DFT results

Q: What does r²SCAN ΔSCF on r²SCAN+rVV10 geometries give for a surface W atom (bonded to H and 10 W, and to Si of the adsorbate; level with the adsorbate-free surface's top heavy atom) beside reacted SiH2Cl2 (split into SiH2 (on W) and 2 × Cl (on W)) on pristine W(110) (coverage 0.88 per nm²) (remark: its lab check passed, but had no case like this; other products may be lower)?
A: The E_B(W 4f7/2) (E_F = 0, calibrated to one experimental line) is 31.10 eV, the W 4f7/2 chemical shift referenced to the substrate's own W 4f7/2 line is -0.29 eV, the W 4f7/2 core-level shift excluding final-state screening, relative to the same line of the substrate is -0.24 eV and the W 4f7/2 final-state shift vs. the substrate line is -0.05 eV.